GW (G0W0 from PBE) run on LiAlS2 (R3m) finished: theoretical band gap Eg = 3.35 eV